Computed values

## H4NF Ih, S atom occupying a N lattice site, 1 in 6
WC results
remark: doubtful
energy of substitution: 6.07 eV

## ordered Mg0.25Cd0.5Zn0.25O (P3m1), Li atom occupying a Mg lattice site, 1 in 4
PBEsol+D3 results
remark: doubtful: it includes the strain energy of another functional's geometry
energy of substitution: 3.06 eV

## Sc4InN5 (C2/m), C substituting for N (next to 2 In and 4 Sc), 1 in 15
optB88-vdW results
remark: doubtful: it includes the strain energy of another functional's geometry
energy of substitution: 4.15 eV

## rubidium bromide (RbBr) (Immm), Ca atom occupying a Rb lattice site, under +3% of biaxial strain in the (110) plane, 1 in 16
SevenNet-0+D3(BJ) (machine-learned potential) results
energy of substitution: -0.90 eV

## vysotskite (palladium sulfide) (P4_2/m), P atom occupying a S lattice site, 1 in 16
BLYP results
remark: doubtful: it includes the strain energy of another functional's geometry
energy of substitution: 0.86 eV

## beta-BiI (C2/m), As substituting for Bi (3-fold site), 1 in 12
r2SCAN+D3(BJ) results
energy of substitution: 0.12 eV

## HfZr2N3 (P-3m1), Nb atom occupying a Zr lattice site, 1 in 8
PET-OMat-S (machine-learned potential) results
energy of substitution: 1.65 eV

## strontium gallium tantalate (Sr2GaTaO6) (I4/m), N atom occupying an O lattice site (4-fold site), 1 in 18
SevenNet-l3i5 (machine-learned potential) results
energy of substitution: 4.93 eV

## ordered BaSe0.75S1.25 (P1), As atom occupying a S lattice site (site 4 of 5), 1 in 15
PBE+D3(BJ) results
remark: doubtful: it includes the strain energy of another functional's geometry
energy of substitution: 1.73 eV

## ordered Ga0.5Al0.5 (Aem2), In atom occupying a Ga lattice site, 1 in 16
MACE-MPA-0 (machine-learned potential) results
energy of substitution: 0.34 eV

## GeBi2S2Te2, Se atom occupying a S lattice site (6-fold site) in a sheet, 1 in 8
PET-OMat-S (machine-learned potential) results
energy of substitution: 0.03 eV

## ordered MgSn0.5Ge0.5O3 (R3), Ga atom occupying a Ge lattice site, 1 in 4
DFT-PBEsol results
energy of substitution: 1.96 eV

## NbSn2S6 (P-3m1), P substituting for S (site 3 of 3), 1 in 24
PET-OMat-S (machine-learned potential) results
remark: doubtful: it includes the strain energy of another functional's geometry
energy of substitution: 1.16 eV

## ordered PbSn2S1.5Se1.5 (Pm), Bi atom occupying a Se lattice site (site 1 of 3), 1 in 6
DFT-PBE results
remark: doubtful: it includes the strain energy of another functional's geometry
energy of substitution: 1.83 eV

## chalcopyrite copper gallium diselenide (I-42d), Zn atom occupying a Ga lattice site, 1 in 8
DFT (LDA) results
energy of substitution: 0.21 eV

## ordered Sn0.5Si0.5C (P3m1), Pb atom occupying a Sn lattice site (site 2 of 3), 1 in 9
RPBE results
remark: doubtful: it includes the strain energy of another functional's geometry
energy of substitution: 1.80 eV

## CaF2-type nickel disilicide, Sb atom occupying a Si lattice site, 1 in 16
DFT-PBEsol results
remark: doubtful: it includes the strain energy of another functional's geometry
energy of substitution: 1.83 eV

## L21 LaCu2In, Pd atom occupying a Cu lattice site, 1 in 16
DFT-PBE results
remark: doubtful: it includes the strain energy of another functional's geometry
energy of substitution: -0.68 eV

## CuGaSTe (I2_12_12_1), Cl atom occupying a S lattice site, 1 in 8
DFT-PBE results
energy of substitution: 0.72 eV

## ordered Sn0.5Ge0.5O2 (P2/c), H atom occupying an O lattice site (next to 1 Ge and 2 Sn), 1 in 16
DFT-PBEsol results
energy of substitution: 4.13 eV

## Pb3ZrTi2O9 (P4mm), F atom occupying an O lattice site (site 6 of 6), 1 in 18
DFT (LDA) results
remark: doubtful: it includes the strain energy of another functional's geometry
energy of substitution: -0.65 eV

## LiPd2Sn (Fm-3m), Zn substituting for Li, 1 in 8
AM05 results
remark: doubtful: it includes the strain energy of another functional's geometry
energy of substitution: 0.31 eV

## ordered Sn0.375Si0.125Ge0.5 (P-43m), Sb atom occupying a Sn lattice site, 1 in 12
DFT-r2SCAN results
energy of substitution: 0.76 eV

## 4H-silicon carbide (P6_3mc), Al atom occupying a Si lattice site (site 2 of 2), 1 in 16
SevenNet-l3i5 (machine-learned potential) results
energy of substitution: 0.71 eV

## B2NAs (P-4m2), S atom occupying an As lattice site, 1 in 8
DFT-r2SCAN results
remark: doubtful: it includes the strain energy of another functional's geometry
energy of substitution: 0.05 eV

## GeTiO3, Al atom occupying a Ge lattice site in a sheet, 1 in 6
MACE-MPA-0 (machine-learned potential) results
energy of substitution: -2.55 eV

## manganese dioxide (MnO2) (P4_2nm), P atom occupying an O lattice site, 1 in 24
DFT-PBE results
remark: doubtful
energy of substitution: 2.59 eV

## HfNbSnS6 (P3m1), Se substituting for S (site 5 of 6), 1 in 24
PET-OMat-S (machine-learned potential) results
remark: doubtful: it includes the strain energy of another functional's geometry
energy of substitution: 0.18 eV

## sodium tetrasulfide (NaS2) (I-42d), As atom occupying a S lattice site (4-fold site), 1 in 16
DFT-PBE results
energy of substitution: 1.66 eV

## ordered ZrS0.5SeTe0.5 (P3m1), I atom occupying a Te lattice site (site 2 of 2), 1 in 8
r2SCAN+D3(BJ) results
energy of substitution: -0.81 eV

## GeSi5 (P-1), P atom occupying a Ge lattice site, 1 in 4
PET-OMat-S (machine-learned potential) results
energy of substitution: 0.13 eV

## beta-molybdenum digermanide (I4/mmm), Ti atom occupying a Mo lattice site, under +1% of biaxial strain in the (001) plane, 1 in 9
SevenNet-l3i5 (machine-learned potential) results
energy of substitution: -0.12 eV